DFT results

Within WC, O substituting for F in LaSF (space group P-6m2) (1 in 18) (remark: doubtful: it includes the strain energy of another functional's geometry) is found to have a substitution energy E_sub of 2.54 eV.

A neutral zirconium self-interstitial (Zr(i)) in ScZrPd4Ga2 (space group P-6m2, hexagonal) (32-atom cell, from the pure elements) was studied in PET-MAD-S 1.6 (machine-learned potential), where its defect formation energy equals 0.97 eV.

In5Ga2P6As (space group R3m, rhombohedral) was studied in HISS, where its theoretical maximum gap around the Fermi energy equals 1.361 eV and its theoretical HOMO-LUMO gap equals 1.361 eV.

A neutral missing barium atom (v(Ba)) (site 1 of 2) in Ba3Ti2PbO9 (space group Amm2, orthorhombic) (30-atom cell, from the pure elements) was studied in PBEsol, where its defect formation energy equals 8.99 eV.

the Ta3VW4 (110) surface (space group P4/mmm, tetragonal) (4.5 Å film) was studied in HSE06, where its E_vac − E_F equals 4.79 eV.

ordered Zr0.75Hf0.25O2 (space group Pmm2, orthorhombic) was studied in r2SCAN, where its lattice parameter a equals 3.593 Å, its length of lattice vector b equals 7.184 Å and its cell parameter along the c axis equals 5.213 Å.

Palladium incorporated on the copper sublattice (Pd(Cu)) in α-CuGaO2 (7.69% Pd) was studied in PBEsol+DMFT, where its max. long-lived d moment (PM state) equals 0.475 μ_B and its maximum equal-time d-shell moment equals 0.831 μ_B.

Within r2SCAN, Mn14FeCo (space group P4/mmm, tetragonal) (remark: doubtful) is found to have a DOS within ~0.4 eV of E_F of 0.601 states/eV per atom, a near-E_F spin polarization of -61.12 % and a largest local magnetic moment (spin contribution) of 4.041 μ_B.

Cr5WOs2S8 (space group P1, triclinic) was studied in MACE-MPA-0 (machine-learned potential), where its Debye temperature from elastic constants equals 295.5 K.

The (110) surface of ScZr4Cu (space group P4/mmm) (6.7 Å film) was studied in vdW-DF-cx, where its E_vac − E_F equals 2.99 eV.

the Y2CuAl3 (11-20) surface (space group P3m1, trigonal) (8.9 Å film) was studied in HISS, where its E_vac − E_F equals 3.95 eV.

Within r2SCAN, the (100) surface of Cr2NiB2 (space group Immm) (10.6 Å film) is found to have an E_vac − E_F of 4.59 eV.

NbV3Cr2Co2 (space group I4mm) was studied in r2SCAN+rVV10 (remark: doubtful: the reference from which the result counts may be unsound), where its energy of mixing ΔE_mix (reference states: V2CrCo and Nb2CrCo, both in space group P4/mmm) equals 3.210 meV atom⁻¹.

the ZnO (100) surface (space group Pnma, orthorhombic) (14.2 Å film) was studied in r2SCAN, where its theoretical direct band gap equals 1.390 eV. Experimentally, bulk ZnO (hexagonal, P63mc) has a band gap of 3.35 eV.

Within MACE-MPA-0 (machine-learned potential), a neutral missing aluminum atom (v(Al)) (7-fold site) in CaY2Cu2Al7 (space group C2/m, monoclinic) (36-atom cell, from the pure elements) is found to have a defect formation energy of 1.54 eV.

Within HSE06, CaIrNiP2 (space group I-4m2, tetragonal) is found to have a DOS within ~0.2 eV of E_F of 0.373 states/eV per atom.